Simulation summary

TaW3S7Te [No. 1] was studied in LDA (remark: doubtful), where its density of states within about 0.4 eV of the Fermi level equals 0.287 states/eV per atom.

Within r2SCANh, LiFeMoO4Cl [No. 11] is found to have a calculated gap between filled and empty levels of 1.696 eV and a largest spin moment on one atom of 3.518 μB.

Within HSE06, the (001) facet of ScGa2AlO6 [No. 15] (7.7 Å thick film) is found to have a calculated band gap of 4.12 eV.

Within PBEsol, sulfur substituting for carbon (S_{C}) in 211 MAX phase Nb2AlC (sublattice concentration 1/8) is found to have a substitution energy of 1.29 eV.

Within HSE06, the (11-20) surface of PbCdSnS3 [P3m1] (4.0 Å film) is found to have a surface energy of 0.07 J/m2.

Lead substituting for bismuth (Pb_{Bi}) in LaBiRu2O6 [No. 146] (sublattice concentration 1/4) was studied in r2SCAN+rVV10 (remark: doubtful: the average over energy may be far from the value at the Fermi level itself, and can even change the other way), where its density of states within about 0.4 eV of the Fermi level equals 0.717 states/eV per atom.

Within r2SCAN, ScInAl2N4 [No. 156] is found to have a lattice constant a of 3.310 Å, a lattice constant c of 10.69 Å, a density of 4.414 g/cm³, a mean distance to the nearest neighbour of 1.946 Å and a shortest distance between two atoms of 1.865 Å.

The (110) facet of Rb2PdF3Br [No. 38] (5.4 Å thick film) was studied in PBEsol (remark: doubtful: the cells may differ in a second way, such as a distortion that only some of them made, so their differences needn't come from the stated change), where its electron affinity equals 3.44 eV.